Relaxed structures from a DFT study of V on Si's site at the C core of the Frank partial of vacancy type in SiC (P63mc)

They can include metastable forms and reference structures, such as a clean host or a free molecule. Learned potentials proposed many of the starting structures, and made any amorphous part.

The defect in the dipole's cell (C360Si359V, net moment 1 μB), relaxed in r2SCAN:
720
Lattice="15.9459 -19.0004 0.0069 16.0182 19.0004 0.1043 0 0 12.3107" pbc="T T T"
Si 21.264 -10.89 0.045
Si 19.473 -8.436 0.048
C 14.195 -6.48 0.048
C 21.252 -9.001 0.052
C 19.482 -6.548 0.071
Si 15.983 -5.925 0.067
Si 21.237 -5.868 0.074
C 16.032 -4.054 0.103
C 21.255 -4.002 0.094
C 10.699 -3.623 0.063
Si 17.798 -3.436 0.109
Si 12.577 -3.306 0.099
C 17.882 -1.564 0.149
C 9.013 2.816 0.129
Si 21.252 3.992 0.147
C 10.692 5.587 0.119
Si 7.118 5.736 0.07
C 16.012 5.928 0.124
C 21.278 5.854 0.107
Si 12.458 6.364 0.121
Si 17.771 6.57 0.116
C 7.126 7.645 0.066
C 12.468 8.245 0.098
C 17.768 8.463 0.091
Si 10.659 8.673 0.088
Si 15.99 9.075 0.091
C 10.662 10.556 0.066
C 12.798 -1.498 0.175
V 10.897 -1.095 0.195
Si 16.141 -0.934 0.159
Si 21.364 -0.914 0.151
C 16.135 0.93 0.193
Si 14.398 1.548 0.207
Si 19.545 1.551 0.223
C 14.3 3.406 0.164
C 19.497 3.422 0.157
Si 10.744 3.722 0.158
Si 16.036 4.055 0.154
C 11.088 0.835 0.302
C 21.281 0.916 0.305
Si 9.256 0.959 0.434
Si 6.341 0.234 1.23
C 4.48 -0.358 1.346
C 25.259 0.462 1.344
C 7.97 -3.321 1.408
C 2.618 -2.902 1.444
Si 4.445 -2.307 1.419
Si 0.783 0.324 1.425
C 16.779 -16.752 1.469
C 18.615 -14.201 1.521
C 13.232 -14.033 1.499
Si 15.03 -13.485 1.513
Si 20.405 -13.521 1.549
C 15.04 -11.565 1.542
C 9.731 -11.09 1.517
Si 13.284 -10.815 1.535
C 7.944 -8.377 1.499
Si 11.512 -8.131 1.534
C 11.516 -6.24 1.55
C 6.156 -5.676 1.476
Si 7.959 -5.219 1.464
Si 24.232 -1.105 1.538
C 30.888 -0.306 1.536
Si 27.185 0.533 1.477
C 6.347 2.282 1.481
Si 2.661 2.877 1.47
C 20.4 -11.591 1.575
Si 18.607 -10.997 1.562
C 18.597 -9.097 1.581
C 13.263 -8.92 1.553
C 23.924 -8.754 1.601
Si 16.829 -8.454 1.576
Si 22.119 -8.31 1.596
C 16.844 -6.565 1.602
C 22.118 -6.441 1.61
Si 18.611 -5.937 1.613
Si 13.34 -5.82 1.589
Si 23.866 -5.715 1.6
C 18.649 -4.064 1.642
C 13.4 -3.972 1.637
C 23.845 -3.894 1.597
Si 20.4 -3.406 1.641
Si 9.775 -2.978 1.644
Si 25.498 -2.98 1.591
C 29.106 -2.935 1.566
C 27.365 2.524 1.561
Si 29.186 3.029 1.574
Si 8.047 3.287 1.633
Si 23.88 3.804 1.577
C 8.032 5.202 1.617
C 23.934 5.651 1.588
Si 25.755 6.01 1.6
Si 9.779 6.085 1.647
Si 20.416 6.51 1.644
C 9.797 7.971 1.629
Si 7.982 8.366 1.606
C 15.122 8.419 1.635
C 20.417 8.392 1.622
Si 23.994 8.732 1.607
Si 13.328 8.936 1.632
Si 18.654 9.077 1.626
C 13.317 10.837 1.608
C 18.638 10.976 1.607
Si 11.509 11.293 1.602
Si 22.197 11.417 1.602
Si 16.854 11.632 1.604
C 11.494 13.209 1.589
C 16.836 13.554 1.583
Si 13.214 14.085 1.58
Si 18.632 14.173 1.576
Si 14.967 16.754 1.554
Si 15.188 -3.409 1.65
C 15.298 -1.548 1.706
C 20.497 -1.545 1.683
Si 13.569 -0.903 1.725
Si 18.739 -0.937 1.694
Si 16.966 1.562 1.732
C 11.684 3.299 1.708
C 16.9 3.439 1.696
C 22.095 3.362 1.69
Si 13.413 3.979 1.698
Si 18.645 4.056 1.691
C 13.372 5.833 1.665
C 18.643 5.932 1.659
Si 15.126 6.532 1.659
C 13.585 0.932 1.762
C 18.703 0.928 1.752
Si 11.836 1.477 1.808
C 9.814 -1.161 1.899
Si 22.171 1.516 1.882
C 8.706 -0.059 2.098
C 7.237 -0.541 2.643
Si 24.48 1.278 2.83
Si 7.163 -2.503 2.906
Si 3.558 0.305 2.92
C 14.038 -16.69 3.004
Si 15.871 -16.096 3.013
C 15.912 -14.17 3.047
Si 12.382 -13.292 3.043
Si 8.845 -7.84 3.04
C 8.829 -5.941 3.018
Si 5.305 -4.946 3.008
C 5.332 -3.004 2.97
C 1.711 -0.325 2.954
C 28.057 -0.269 3.039
C 3.583 2.236 3.001
Si 5.402 2.907 3.029
Si 17.711 -13.555 3.063
C 17.715 -11.636 3.094
C 12.383 -11.377 3.069
Si 15.941 -10.966 3.087
Si 21.264 -10.89 3.122
Si 10.637 -10.56 3.058
C 15.934 -9.07 3.107
C 21.252 -9.001 3.13
C 10.6 -8.666 3.067
Si 14.177 -8.36 3.099
Si 19.473 -8.436 3.126
Si 24.797 -8.047 3.141
C 14.195 -6.481 3.125
C 19.482 -6.548 3.149
C 24.799 -6.175 3.138
Si 15.983 -5.926 3.144
Si 10.656 -5.558 3.093
Si 26.52 -5.273 3.134
C 10.705 -3.694 3.144
Si 22.993 -3.319 3.135
C 26.493 -3.342 3.127
Si 28.156 -2.335 3.099
C 23.16 -1.422 3.109
Si 29.957 0.357 3.072
C 24.7 3.096 3.094
Si 26.544 3.329 3.111
C 5.382 4.868 3.081
C 26.601 5.253 3.135
Si 7.119 5.737 3.144
Si 23.076 6.335 3.138
C 7.127 7.646 3.142
C 23.077 8.21 3.144
C 10.662 10.557 3.143
C 21.301 10.849 3.144
C 15.972 10.98 3.147
Si 14.172 11.549 3.143
Si 19.534 11.587 3.141
C 14.143 13.491 3.123
C 19.522 13.507 3.12
Si 15.923 14.187 3.118
C 15.897 16.116 3.096
Si 17.72 16.75 3.085
Si 21.237 -5.868 3.152
C 16.034 -4.057 3.181
C 21.255 -4.002 3.172
Si 17.799 -3.436 3.188
Si 12.546 -3.326 3.176
C 17.885 -1.564 3.23
Si 16.147 -0.932 3.242
Si 21.364 -0.914 3.228
C 8.991 2.87 3.209
C 14.301 3.411 3.244
C 19.497 3.423 3.234
Si 10.739 3.738 3.233
Si 21.252 3.993 3.225
Si 16.037 4.057 3.232
C 10.691 5.597 3.195
C 16.013 5.93 3.202
C 21.278 5.854 3.184
Si 12.459 6.369 3.198
Si 17.772 6.571 3.194
C 12.468 8.248 3.175
C 17.768 8.464 3.169
Si 10.659 8.674 3.165
Si 21.32 8.959 3.156
Si 15.99 9.076 3.169
C 12.684 -1.503 3.255
Si 10.966 -0.869 3.32
C 16.136 0.932 3.274
Si 14.4 1.554 3.289
Si 19.546 1.552 3.301
C 11.037 0.917 3.377
C 21.282 0.916 3.382
Si 9.219 1.038 3.499
Si 6.336 0.233 4.31
C 4.48 -0.357 4.429
C 25.259 0.462 4.421
C 16.779 -16.752 4.547
Si 7.965 -5.217 4.54
C 7.993 -3.31 4.485
C 2.619 -2.902 4.523
Si 4.446 -2.305 4.498
Si 0.783 0.324 4.503
Si 2.662 2.877 4.548
C 18.616 -14.2 4.598
C 13.232 -14.033 4.577
Si 15.03 -13.485 4.59
Si 20.405 -13.52 4.627
C 15.041 -11.566 4.62
C 9.731 -11.091 4.594
Si 18.607 -10.997 4.64
Si 13.285 -10.817 4.613
C 13.264 -8.924 4.63
C 7.943 -8.381 4.578
Si 11.513 -8.139 4.614
C 11.518 -6.256 4.63
C 6.161 -5.67 4.554
C 29.106 -2.935 4.643
Si 24.232 -1.105 4.616
C 30.888 -0.306 4.614
Si 27.185 0.533 4.555
C 6.345 2.285 4.561
C 27.365 2.524 4.639
Si 14.967 16.754 4.632
C 20.4 -11.591 4.653
C 18.597 -9.097 4.658
C 23.924 -8.754 4.679
Si 16.829 -8.455 4.654
Si 22.118 -8.31 4.674
C 16.845 -6.566 4.68
C 22.118 -6.441 4.687
Si 18.611 -5.937 4.691
Si 13.339 -5.825 4.666
Si 23.866 -5.715 4.678
C 18.65 -4.065 4.719
C 13.398 -3.976 4.71
C 23.846 -3.894 4.675
Si 15.184 -3.415 4.724
Si 20.4 -3.406 4.719
Si 9.812 -3.001 4.689
Si 25.498 -2.98 4.669
Si 29.186 3.029 4.652
Si 8.036 3.309 4.717
Si 23.88 3.804 4.654
C 8.027 5.216 4.7
C 23.934 5.652 4.665
C 13.374 5.84 4.742
C 18.643 5.933 4.736
Si 25.755 6.01 4.678
Si 9.778 6.09 4.726
Si 15.127 6.535 4.737
Si 20.416 6.511 4.721
C 9.797 7.975 4.707
Si 7.982 8.367 4.684
C 15.123 8.421 4.713
C 20.417 8.393 4.699
Si 23.994 8.73 4.685
Si 13.328 8.937 4.71
Si 18.654 9.078 4.703
C 13.317 10.838 4.686
C 18.639 10.976 4.684
Si 11.508 11.293 4.68
Si 22.2 11.419 4.68
Si 16.855 11.632 4.682
C 11.494 13.209 4.667
C 16.836 13.555 4.661
Si 13.214 14.085 4.658
Si 18.632 14.174 4.654
C 15.281 -1.551 4.772
C 20.499 -1.545 4.762
Si 13.552 -0.912 4.795
Si 18.741 -0.936 4.772
C 13.573 0.928 4.832
C 18.704 0.928 4.83
Si 16.968 1.564 4.81
C 11.684 3.32 4.785
C 16.902 3.44 4.774
C 22.096 3.362 4.768
Si 13.415 3.989 4.776
Si 18.646 4.057 4.769
C 9.948 -1.176 4.896
Si 11.833 1.507 4.885
Si 22.172 1.516 4.96
C 8.764 -0.068 5.137
C 7.276 -0.553 5.697
Si 24.48 1.278 5.907
C 5.339 -3.001 6.046
Si 7.173 -2.504 5.979
C 1.711 -0.324 6.033
Si 3.559 0.305 5.999
C 14.038 -16.69 6.082
Si 15.871 -16.096 6.091
C 15.912 -14.171 6.125
Si 17.712 -13.556 6.141
Si 12.382 -13.292 6.121
C 12.383 -11.378 6.147
Si 10.637 -10.562 6.137
C 10.599 -8.67 6.147
Si 8.845 -7.843 6.117
C 8.83 -5.944 6.096
Si 5.308 -4.945 6.085
C 28.057 -0.269 6.117
Si 29.957 0.357 6.15
C 3.583 2.237 6.079
Si 5.402 2.907 6.108
C 17.716 -11.636 6.171
Si 15.942 -10.967 6.164
Si 21.264 -10.888 6.201
C 15.934 -9.071 6.185
C 21.252 -9 6.207
Si 14.178 -8.361 6.177
Si 19.473 -8.436 6.204
Si 24.797 -8.047 6.219
C 14.195 -6.483 6.202
C 19.482 -6.548 6.226
C 24.799 -6.175 6.216
Si 15.983 -5.928 6.221
Si 21.237 -5.869 6.229
Si 10.659 -5.566 6.17
Si 26.52 -5.273 6.212
C 21.256 -4.002 6.249
C 10.709 -3.704 6.218
Si 22.994 -3.319 6.213
C 26.493 -3.342 6.205
Si 28.156 -2.335 6.177
C 23.161 -1.422 6.187
C 24.7 3.096 6.171
Si 26.544 3.329 6.188
C 5.381 4.869 6.16
C 26.601 5.253 6.212
Si 7.116 5.743 6.226
Si 23.076 6.334 6.216
C 7.126 7.65 6.223
C 23.077 8.209 6.223
C 17.768 8.464 6.247
Si 10.659 8.675 6.244
Si 21.321 8.959 6.233
Si 15.991 9.077 6.247
C 10.661 10.557 6.221
C 21.302 10.85 6.221
C 15.972 10.98 6.225
Si 14.172 11.549 6.221
Si 19.535 11.588 6.219
C 14.144 13.492 6.2
C 19.524 13.508 6.197
Si 15.924 14.187 6.196
C 15.897 16.117 6.174
Si 17.72 16.751 6.163
C 16.033 -4.058 6.257
Si 17.798 -3.437 6.264
Si 12.549 -3.332 6.254
C 17.879 -1.564 6.303
C 12.695 -1.507 6.336
Si 16.138 -0.934 6.312
Si 21.366 -0.914 6.306
C 16.133 0.931 6.347
C 8.991 2.863 6.28
C 14.299 3.41 6.319
C 19.498 3.423 6.312
Si 10.738 3.742 6.312
Si 21.252 3.993 6.302
Si 16.037 4.057 6.309
C 10.69 5.6 6.274
C 16.013 5.93 6.28
C 21.278 5.854 6.262
Si 12.459 6.371 6.276
Si 17.772 6.572 6.271
C 12.468 8.25 6.253
Si 10.986 -0.862 6.384
C 11.05 0.924 6.449
Si 14.396 1.551 6.361
Si 19.547 1.553 6.378
C 21.283 0.916 6.46
Si 9.228 1.025 6.562
Si 6.354 0.231 7.384
C 4.489 -0.357 7.503
C 25.259 0.462 7.499
C 16.779 -16.752 7.625
C 6.161 -5.671 7.632
Si 7.966 -5.22 7.617
C 7.994 -3.314 7.561
C 2.621 -2.901 7.599
Si 4.449 -2.305 7.573
Si 0.784 0.324 7.581
Si 27.184 0.533 7.633
C 6.348 2.283 7.639
Si 2.662 2.878 7.626
C 18.616 -14.2 7.677
C 13.232 -14.033 7.655
Si 15.03 -13.485 7.668
Si 20.405 -13.521 7.706
C 15.041 -11.567 7.697
C 20.4 -11.591 7.731
C 9.731 -11.091 7.673
Si 18.607 -10.997 7.718
Si 13.285 -10.817 7.691
C 18.597 -9.097 7.736
C 13.265 -8.925 7.709
Si 16.829 -8.456 7.731
C 7.943 -8.382 7.656
Si 11.513 -8.141 7.692
C 11.519 -6.26 7.709
Si 13.339 -5.827 7.744
Si 25.498 -2.98 7.747
C 29.106 -2.935 7.721
Si 24.232 -1.105 7.694
C 30.888 -0.306 7.692
C 27.365 2.524 7.717
Si 29.186 3.029 7.73
Si 23.88 3.804 7.732
C 23.934 5.651 7.743
C 11.494 13.209 7.744
C 16.837 13.555 7.738
Si 13.214 14.085 7.736
Si 18.633 14.174 7.731
Si 14.967 16.755 7.709
C 23.924 -8.754 7.757
Si 22.118 -8.31 7.752
C 16.844 -6.567 7.757
C 22.118 -6.441 7.765
Si 18.611 -5.938 7.768
Si 23.865 -5.715 7.756
C 18.65 -4.065 7.796
C 13.399 -3.979 7.789
C 23.846 -3.894 7.753
Si 15.186 -3.416 7.802
Si 20.4 -3.406 7.796
Si 9.813 -3.006 7.751
C 15.285 -1.552 7.849
C 20.499 -1.545 7.837
Si 18.741 -0.937 7.845
Si 8.04 3.303 7.793
C 22.096 3.362 7.846
Si 18.646 4.057 7.846
C 8.029 5.213 7.778
C 13.374 5.839 7.819
C 18.643 5.933 7.814
Si 25.755 6.01 7.756
Si 9.778 6.089 7.806
Si 15.127 6.535 7.814
Si 20.416 6.511 7.799
C 9.797 7.974 7.786
Si 7.982 8.367 7.764
C 15.123 8.421 7.79
C 20.417 8.393 7.776
Si 23.994 8.729 7.763
Si 13.328 8.937 7.788
Si 18.654 9.078 7.781
C 13.317 10.837 7.764
C 18.639 10.977 7.762
Si 11.509 11.293 7.758
Si 22.199 11.418 7.757
Si 16.855 11.632 7.759
C 9.949 -1.176 7.928
Si 13.558 -0.914 7.871
C 13.577 0.927 7.909
C 18.704 0.928 7.905
Si 16.968 1.564 7.884
C 11.685 3.319 7.864
C 16.901 3.44 7.85
Si 13.415 3.989 7.853
Si 11.839 1.507 7.962
Si 22.172 1.516 8.038
C 8.768 -0.07 8.207
C 7.283 -0.561 8.772
Si 24.48 1.278 8.985
C 5.337 -3.003 9.122
Si 7.17 -2.511 9.055
C 1.713 -0.324 9.11
Si 3.562 0.305 9.074
C 14.038 -16.69 9.159
Si 15.871 -16.096 9.169
C 15.911 -14.17 9.202
Si 17.711 -13.555 9.218
Si 12.382 -13.292 9.199
C 17.715 -11.636 9.249
C 12.383 -11.377 9.225
Si 15.941 -10.967 9.242
Si 10.637 -10.561 9.216
C 10.6 -8.667 9.227
Si 8.845 -7.843 9.194
C 8.829 -5.945 9.174
Si 10.658 -5.567 9.245
Si 5.306 -4.947 9.163
C 28.057 -0.269 9.194
Si 29.956 0.357 9.227
C 3.584 2.236 9.157
Si 5.404 2.905 9.186
C 24.7 3.096 9.249
C 5.382 4.867 9.238
Si 17.721 16.751 9.239
Si 21.265 -10.89 9.279
C 15.934 -9.071 9.263
C 21.252 -9.001 9.285
Si 14.177 -8.361 9.255
Si 19.473 -8.436 9.282
Si 24.798 -8.047 9.297
C 14.195 -6.482 9.281
C 19.482 -6.548 9.304
C 24.799 -6.175 9.294
Si 15.983 -5.927 9.299
Si 21.237 -5.868 9.307
Si 26.52 -5.273 9.29
C 16.034 -4.058 9.334
C 21.255 -4.002 9.327
C 10.706 -3.704 9.288
Si 17.799 -3.437 9.341
Si 12.55 -3.331 9.331
Si 22.993 -3.319 9.291
C 26.493 -3.342 9.283
Si 28.156 -2.335 9.255
C 23.159 -1.422 9.265
Si 26.544 3.329 9.266
C 26.601 5.253 9.29
Si 7.119 5.736 9.306
C 21.278 5.854 9.34
Si 23.076 6.334 9.295
Si 17.772 6.571 9.349
C 7.127 7.645 9.302
C 12.468 8.247 9.331
C 23.077 8.21 9.302
C 17.768 8.463 9.324
Si 10.659 8.674 9.322
Si 21.32 8.958 9.311
Si 15.99 9.076 9.325
C 10.662 10.556 9.299
C 21.301 10.848 9.298
C 15.972 10.98 9.303
Si 14.172 11.549 9.298
Si 19.535 11.587 9.297
C 14.144 13.492 9.278
C 19.523 13.507 9.275
Si 15.924 14.187 9.273
C 15.898 16.117 9.251
C 17.887 -1.564 9.378
C 12.695 -1.509 9.41
Si 10.982 -0.872 9.429
Si 16.15 -0.932 9.385
Si 21.364 -0.914 9.383
C 16.137 0.932 9.422
Si 14.401 1.553 9.436
C 8.995 2.858 9.356
C 14.301 3.41 9.394
C 19.497 3.423 9.39
Si 10.741 3.734 9.394
Si 21.252 3.993 9.38
Si 16.037 4.056 9.386
C 10.692 5.594 9.354
C 16.013 5.929 9.357
Si 12.459 6.368 9.355
C 11.055 0.911 9.523
C 21.282 0.916 9.538
Si 19.545 1.552 9.455
Si 9.239 1.024 9.636
Si 6.352 0.229 10.464
C 7.971 -3.332 10.638
C 4.488 -0.358 10.58
C 25.258 0.462 10.577
C 16.779 -16.752 10.702
C 13.232 -14.033 10.733
Si 15.03 -13.485 10.746
C 7.944 -8.377 10.736
C 6.155 -5.678 10.71
Si 7.958 -5.228 10.694
C 2.62 -2.902 10.676
Si 4.448 -2.307 10.651
Si 0.784 0.324 10.657
Si 27.184 0.533 10.71
C 6.35 2.279 10.717
Si 2.662 2.877 10.703
C 18.615 -14.201 10.754
Si 20.405 -13.521 10.783
C 15.04 -11.565 10.775
C 20.399 -11.591 10.808
C 9.731 -11.091 10.751
Si 18.607 -10.997 10.795
Si 13.285 -10.815 10.768
C 18.597 -9.097 10.814
C 13.263 -8.921 10.787
C 23.925 -8.755 10.835
Si 16.829 -8.455 10.809
Si 22.119 -8.31 10.829
Si 11.512 -8.132 10.773
C 16.844 -6.565 10.836
C 22.118 -6.441 10.843
C 11.516 -6.243 10.791
Si 18.611 -5.937 10.846
Si 13.34 -5.823 10.822
Si 23.866 -5.715 10.833
C 23.845 -3.894 10.83
Si 9.784 -3.013 10.796
Si 25.498 -2.979 10.825
C 29.107 -2.935 10.799
Si 24.231 -1.105 10.771
C 30.888 -0.306 10.769
C 27.365 2.524 10.795
Si 29.186 3.029 10.807
Si 23.88 3.804 10.81
C 23.934 5.651 10.821
Si 25.755 6.01 10.834
Si 7.982 8.366 10.841
Si 23.994 8.731 10.842
C 13.318 10.836 10.842
C 18.639 10.976 10.839
Si 11.509 11.293 10.835
Si 22.196 11.415 10.836
Si 16.855 11.632 10.837
C 11.494 13.209 10.822
C 16.836 13.555 10.816
Si 13.214 14.085 10.814
Si 18.632 14.173 10.809
Si 14.967 16.754 10.787
C 18.649 -4.064 10.874
C 13.4 -3.974 10.865
Si 15.19 -3.411 10.877
Si 20.4 -3.406 10.874
C 15.303 -1.551 10.915
C 20.497 -1.545 10.916
C 9.838 -1.191 10.887
Si 13.578 -0.907 10.938
Si 18.739 -0.937 10.925
Si 8.048 3.285 10.876
C 11.685 3.294 10.943
C 16.9 3.438 10.929
C 22.095 3.362 10.923
Si 13.412 3.978 10.931
Si 18.645 4.056 10.924
C 8.033 5.2 10.859
C 13.372 5.832 10.897
C 18.643 5.932 10.892
Si 9.779 6.084 10.885
Si 15.125 6.531 10.892
Si 20.416 6.51 10.876
C 9.797 7.97 10.864
C 15.122 8.419 10.868
C 20.417 8.392 10.854
Si 13.328 8.936 10.865
Si 18.654 9.077 10.858
C 13.589 0.929 10.981
C 18.703 0.928 10.984
Si 16.966 1.562 10.963
Si 11.839 1.467 11.051
Si 22.171 1.516 11.116
C 8.765 -0.104 11.298
C 7.269 -0.573 11.856
Si 7.161 -2.52 12.136
Si 24.48 1.278 12.063
C 14.038 -16.69 12.237
Si 15.871 -16.096 12.246
Si 5.303 -4.95 12.241
C 5.33 -3.008 12.201
C 1.711 -0.325 12.186
Si 3.558 0.305 12.151
C 3.583 2.236 12.233
C 15.911 -14.17 12.28
Si 17.711 -13.555 12.296
Si 12.382 -13.292 12.276
C 17.715 -11.636 12.327
C 12.383 -11.377 12.303
Si 15.941 -10.966 12.32
Si 10.637 -10.56 12.292
C 15.934 -9.07 12.341
C 10.6 -8.666 12.303
Si 14.178 -8.358 12.333
Si 8.851 -7.835 12.273
C 8.837 -5.927 12.252
Si 10.661 -5.527 12.326
Si 28.156 -2.335 12.333
C 23.159 -1.422 12.343
C 28.057 -0.269 12.272
Si 29.957 0.357 12.305
Si 5.403 2.906 12.263
C 24.7 3.096 12.327
Si 26.544 3.329 12.344
C 5.381 4.868 12.314
C 15.897 16.116 12.328
Si 17.72 16.75 12.317
Si 24.798 -8.047 12.374
C 24.799 -6.175 12.371
Si 26.52 -5.273 12.367
Si 22.993 -3.319 12.368
C 26.493 -3.342 12.361
C 26.601 5.253 12.368
Si 23.076 6.334 12.372
C 23.076 8.209 12.379
Si 21.319 8.958 12.389
C 21.3 10.847 12.377
C 15.972 10.979 12.38
Si 14.172 11.549 12.376
Si 19.533 11.586 12.375
C 14.144 13.491 12.356
C 19.52 13.505 12.353
Si 15.924 14.187 12.351
